{"compound": "monoclinic PdSiSe3", "space_group": "No. 12", "method": "r2SCAN+rVV10", "κL along the highest-κ direction at 300 K (r2SCAN, BTE) [W/(m K)]": 24.37}
{"compound": "sulvanite VCu3S4", "system": "temperature: 300", "method": "r2SCAN+rVV10", "κL along the highest-κ direction at 300 K (r2SCAN, BTE) [W/(m K)]": 10.75, "direction-averaged phonon thermal conductivity of the isotopically pure crystal at 300 K from the Boltzmann transport equation with r2SCAN [W/(m K)]": 10.86, "relative weight of four-phonon processes in the scattering of heat-conducting phonons at 300 K (r2SCAN Boltzmann transport) [%]": 14.0, "MFP below which phonons contribute 50% of κ_lat at 300 K (r²SCAN, BTE) [nm]": 172.6, "lattice thermal conductivity along the a axis at 300 K from the Boltzmann transport equation with r2SCAN [W/(m K)]": 10.75, "lattice thermal conductivity along the b axis at 300 K (BTE, r2SCAN) [W/(m K)]": 10.75}